HSE run on BaSr2SnN (P2/m), Y substituting for Ba, 1 in 6 finished: substitution energy = -2.29 eV
GGA-PBEsol run on BaPt4Si4 (I4/m, No. 87) (remark: without LO-TO splitting) finished: top optical phonon = 425 cm⁻¹
HISS run on FrRb2TaTe4 (I-42m, No. 121) finished: theoretical smallest direct gap = 2.323 eV, hole mass (harmonic mean over directions) = 0.900 m_e
r²SCAN run on CaLa2Si2 (P4/mbm, No. 127) finished: lattice constant a = 7.818 Å, lattice constant c = 4.533 Å
r²SCAN run on Sn3Si4Ge7 (R3) finished: lattice constant a = 10.81 Å, lattice constant c = 10.02 Å
HSE run on SrRh6SbAs3 (P-6m2, No. 187), neutral antisite Sb on the Rh sublattice (SbRh) (11-fold site), 33-atom cell, from the pure elements (remark: doubtful: it includes the strain energy of another functional's geometry) finished: defect formation energy = 2.94 eV
r²SCAN run on MgLa2 (Cmcm, No. 63) finished: density of states within about 0.2 eV of the Fermi level = 1.164 states/eV per atom
HSE run on Cd6SSe2Te3 (P-4m2, No. 115) finished: theoretical widest gap near the Fermi level = 1.331 eV, theoretical gap between filled and empty levels = 1.331 eV
r²SCAN run on Ga4BAs4Sb (R3m, No. 160), neutral As vacancy (VAs) (site 1 of 4), 40-atom cell (remark: doubtful: the moment doesn't fit the electron count, so bands are partly filled on this k-mesh) finished: net spin moment of the cell = 0.670 μB, largest spin moment on one atom = 0.064 μB
HSE run on Ti2N (P-3m1, No. 164), neutral Ti self-interstitial (Ti_i), 27-atom cell, N-rich (remark: doubtful: it includes the strain energy of another functional's geometry) finished: defect formation energy = 7.13 eV
GGA-PBEsol run on Hf2Zr7 (P-62m, No. 189), substitutional Ti on the Hf site (TiHf), 1 in 6 finished: density of states within about 0.4 eV of the Fermi level = 1.147 states/eV per atom
HSE run on ordered In0.8Al0.2As (I-4, No. 82), substitutional Hg on the In site (HgIn), 1 in 16 finished: substitution energy = 1.58 eV